1. KHgAu5S4 (space group P2/m): r²SCAN formation energy from the elements -0.31 eV/atom